DFT results

[PBEsol] clean germanium (100) surface with p(2×2) dimer buckling, band of the Mo-O stretch of O bonded to Ge and Mo (one mode per cell) at the reacting site before the step MoO2Cl* → MoO2* + Cl* (earlier: MoO2Cl2 dissociates at its bond to Cl), 1.3 nm² cell (remark: not checked against measurements; rough, from few k-points): in-plane infrared intensity Ix + Iy per cell = 390 km/mol
[r2SCAN+rVV10] In3AlAs4 (space group P-43m), Au-on-Al substitution, an ordered alloy: distance between Au and its nearest neighbor As in the -1 charge state = 2.51 Å, Au displacement from the ideal lattice site, charge state -1 = 0.04 Å, distance between Au and its nearest neighbor As in the -2 charge state = 2.51 Å, Au displacement from the ideal lattice site, charge state -2 = 0.03 Å
[RPBE//r2SCAN+rVV10] AlN(10-10) passivated by one NH2 on each outermost Al and one H on each outermost N, after replacing 4.3 NH2 per nm² by Br, reaction NH2(surface) + HBr(g) → Br(surface) + NH3(g), 0.93 nm² cell (remark: not checked against measurements): cumulative average reaction energy up to this coverage, starting from zero = -0.78 eV, mean reaction energy between 2.2 nm⁻² and this coverage = -0.72 eV
[ωB97M-V/C-PCM//B3LYP-D4] OH⁻-induced splitting of In(NH2)2(NH3)-NHIn(NH2)2(NH3) (InN model cluster) at its In–N bond under aqueous conditions, 3 further explicit waters, etchant at 1 mol/L, hydrolysis (remark: this method missed its lab check; the change with temperature is unreliable; the metal has fewer neighbors than in many solids, so may react far more easily than its film; the metal may hold too few waters; ωB97M-V's barriers on metals are below measured ones; forms with a further bridge, which can be much lower, were left out): log10 k (Eyring, per bond, k in s⁻¹, 80 °C, 1 M etchant) = 6.6
[r2SCAN+rVV10] (0001)-oriented β-Si3N4 capped with F and NH at respective areal densities of 6.0 and 6.0 per nm², etch step (*N)2SiF2 + FNO(g) → (*N)SiF3 + *N(NO) (FNO breaking the Si-N back bond; once the site has reacted with 1 HF; the site also has a dative bond to *NH2), 1.50 nm² cell: dipole change Δμ per cell along the outward surface normal (adsorbed-product state minus starting surface) = -0.27 e Å
[PBEsol] rhombohedral LaAlO3 (space group R-3c), interstitial He, in the lowest form on its migration path (remark: rough, as the host's stress is far from linear; depends on the cell's size; not checked against measurements): minimum principal component of the elastic dipole tensor for q = 0 (positive = expansive) = -0.4 eV, intermediate eigenvalue of the elastic dipole tensor in charge state 0 (positive for lattice expansion) = 8.9 eV, maximum eigenvalue of the elastic dipole tensor Pij for q = 0 (positive = expansive) = 13.0 eV
[ωB97M-V/SMD//B3LYP-D4] the aqueous reaction C2H12O4Si4 (SMILES C[Si]1(C)O[SiH2]O[SiH2]O[SiH2]O1) + HF → SiF(CH3)2(OSiH2OSiH2OSiH2OH), undissociated molecules at 1 mol/L in pure water, no explicit solvent (remark: checked against only a few measurements; the continuum hydrates HF too weakly): ΔG at 25 °C = -7.5 kJ mol⁻¹, Eel(products) − Eel(reactants) = -43.8 kJ mol⁻¹
[r2SCAN] N-on-O substitutional defect near the amorphous SiO2/amorphous InGaZnO4 heterointerface, 2.5 Å into the amorphous InGaZnO4 from interface 1, at a site bonded to 1 Ga + 1 In + 1 Zn (remark: one site in one model; a nearby site is lower; a lower state of another sort isn't counted; includes a wider rearrangement of the stack; not converged with the cell's size; the same calculation in HSE06 missed its lab check): U_eff = E(q+1) + E(q−1) − 2E(q) at q = +2 = 1.08 eV